Calculated properties

Q: What does r2SCAN give for Al₄GaCu in I4₁/amd?
A: The reflectance (λ = 450 nm) is 76 %, the reflectance (λ = 550 nm) is 65 %, the reflectance (λ = 633 nm) is 52 % and the reflectance (λ = 650 nm) is 50 %.

Q: What does r2SCAN give for Al₆AuPtLa₂ in P4mm?
A: The lanthanum 5d occupation number per atom is 2.3, the occupied La 5d band center relative to the Fermi level is -2.12 eV, the lanthanum 4f occupation number per atom is 0.1, the occupied La 4f band center relative to the Fermi level is -1.60 eV, the platinum 5d occupation number per atom is 9.0 and the occupied Pt 5d band center relative to the Fermi level is -3.82 eV.

Task: estimate the HSE06 result for Bi₂Ba₂Si₄O₁₃ in C2/c.
Answer: calculated band gap 5.2 eV

Q: What does r2SCAN+rVV10 give for TbNdRb₂S₄ in P2/m?
A: The electron effective mass along b is 0.50 mₑ, the electron mass parallel to the a-axis is 0.54 mₑ and the effective electron mass along c* is 0.73 mₑ.

Task: estimate the r2SCAN result for Fe3Co in P4/mmm.
Answer: volume per atom 11 Å³/atom

Task: estimate the r2SCAN+rVV10 result for Li2PbSnI6 in R3.
Answer: distance between the nearest lithium and iodine atoms 2.93 Å, distance between the nearest tin and iodine atoms 3.12 Å and distance between the nearest lead and iodine atoms 3.20 Å

Task: estimate the r2SCAN result for La2CoAgGa in P21/m.
Answer: La-5d N(E_F) per eV per La atom 0.87, La-4f N(E_F) per eV per La atom 0.099, Co-3d N(E_F) per eV per Co atom 0.56, Ag-4d N(E_F) per eV per Ag atom 0.060, Ga-4s N(E_F) per eV per Ga atom 0.030 and Ga-4p N(E_F) per eV per Ga atom 0.76

Q: What does r2SCAN+rVV10 give for SrAgRb₂I₅ in Cmc2₁?
A: The calculated spin-orbit-corrected direct band-gap energy is 2.97 eV.